First-principles data

We ran ωB97M-V//r2SCAN+rVV10 on the ligand transfer F* + BCl3 → Cl* + BFCl2, which hands Cl to a top Ga atom (originally bonded to 3 F and 2 O) on F-terminated β-Ga₂O₃(010) (11.6 F/nm²) (1.37 nm² supercell) (remark: not checked against measurements; the ligand ends on another atom; the surface is metastable, as it has a lower form) and found that its ΔE_rxn (separated reactants → separated products) is -0.99 eV. We ran PBE0-D3(BJ) on r2SCAN+rVV10 geometries on the reaction Si-O + H2S → Si-SH + H-O of one molecule with one Si-O bond in 7 at.% F-doped silica glass (SiOF) modeled as Si₃₆F₈O₆₈ (at one Si–O bond (1.62 Å) chosen for its low-lying transition state, where the attacked Si has 1 F and 3 O neighbors and the leaving O has 2 Si neighbors and a bond angle of 122°) (remark: the same calculation in r2SCAN+rVV10 missed its lab check on reaction energies; the glass is a bond-switching model) and found that its E(product) − E(empty glass) − E(free molecule) is 0.61 eV. When the ligand transfer F* + Ga(CH3)3 → CH3* + GaF(CH3)2, which hands CH3 to a top Li atom (originally bonded to 5 F) on (100)-oriented LiF surface (1.18 nm² supercell) is calculated with HSE06-D3(BJ)//r2SCAN+rVV10 (remark: not checked against measurements; the ligand ends on another atom), the ΔE_rxn (separated reactants → separated products) is 2.18 eV. We ran optB88-vdW//rev-vdW-DF2 on Si₂H₆* dissociation into SiH₃SiH₂* and H* on Si-terminated NbSi₂(101̄2) with 5.2 preadsorbed I atoms per nm² (supercell area of 1.53 nm²) (remark: not checked against measurements; the surface itself rearranges; an adsorbed state may be short-lived; the layer rearranges into a higher form than its reference, and a lower one may exist) and found that its Δ_rE for separately adsorbed species is -0.62 eV.